Compound, Space group, Case, Theory, Remark, Pairing energy (energy released on pairing) for Si_{Hf}⁻² + Zr_{Hf}⁰ → (Si_{Hf}–Zr_{Hf})⁻² [eV]
monoclinic HfO2, P21/c, Si on Hf's site next to Zr on Hf's site, HSE06 hybrid DFT, some electrons of Si_Hf–Zr_Hf(-2) may be the host's own; some electrons of Si_Hf(-2) may be the host's own, 0.04